Simulation summary

With HSE06 hybrid DFT, we obtain for a CdTe(110)/CdZnTe2(100) [zincblende (110)] heterostructure, fit 3 (remark: this method missed its lab check) a ΔEv (CdTe relative to CdZnTe2) of -0.16 eV and a ΔEc (CdTe relative to CdZnTe2) of -0.39 eV.